Calculated properties

Crystal & Space group & System & Method & Remark & Result & experiment \\
\hline
tau-MnAl & P4/mmm, no. 123 & Pd-for-Al substitution (PdAl), 1 out of 16 & PET-OMat-S (machine-learned potential) & - & substitution energy 0.5 eV & - \\
AgSn & I4/m & - & r²SCAN+D3(BJ) & doubtful: it includes the strain energy of another functional's geometry & formation energy per atom 0.1 eV atom⁻¹ & - \\
ScV2 & I4/mmm & (100) surface, 7.9 Å film & DFT-r2SCAN & - & DOS near EF (about ±0.2 eV) 1.185 states/eV per atom & - \\
Ta2Mo(110) surface & I4/mmm, no. 139 & 4.5 Å thick film & r²SCAN+SOC & doubtful & DOS near EF (about ±0.2 eV) 1.114 states/eV per atom & - \\
Hf2SnGeO8 & P2/m & neutral H interstitial, 24-atom cell, from the pure elements & DFT-HSE06 & doubtful: it includes the strain energy of another functional's geometry & formation enthalpy 1.4 eV & - \\
PdIn(100) surface & C2/m, no. 12 & 17.7 Å thick film & DFT-HSE06 & - & theoretical Eg 0.0 eV & bulk PdIn (B2, Pm-3m): band gap = 0 eV (a metal, no gap) \\
LaCuCoP2(100) surface & I-4m2, no. 119 & 3.9 Å thick film & BLYP & doubtful: it includes the strain energy of another functional's geometry & surface energy γ 0.7 J m⁻² & - \\
Ag5Cu & Cm & (010) surface, 8.5 Å film & N12 & - & DOS near EF (about ±0.2 eV) 0.279 states/eV per atom & - \\